Calculated properties

DFT-PBEsol run on rhombohedral Zn7Ta6 (10-11) surface (space group No. 166), 12.8 Å thick film finished: specific surface energy = 2.63 J/m^2